Simulation summary

We ran r2SCAN on r2SCAN+rVV10 geometries on a surface Ir atom (bonded to 9 Ir, and to C of the adsorbate; 0.2 Å above the adsorbate-free surface's top heavy atom) beside the adsorbed product of the step W(CO)6 → W(CO)5* + CO* on clean Ir(111) (θ = 0.98 nm⁻²) (remark: the product may have lower forms) and found that its Bader charge of Ir (ground state) is 0.10 e and its Bader charge of Ir (with the core hole, counting its charge) is -0.06 e.